crystal  space group  system  method  remark  ¹⁷⁷Hf HFC principal value A_ii (lowest in magnitude) [MHz]  ¹⁷⁷Hf principal hyperfine coupling constant (middle by magnitude) [MHz]  ¹⁷⁷Hf principal hyperfine coupling constant (largest in magnitude) [MHz]
HfO2  Pca21  Ti on Hf's site, charge -1, spin 1/2, about C1 symmetry, nucleus: Hf with 7 O at 2.05 to 2.29 Å, 3.37 Å from the atom with the most spin  hybrid DFT (HSE06)  hardly checked against measurements for such a metal; the electron may be partly the host's own; the isotropic part lacks core polarization  6.85  7.31  7.62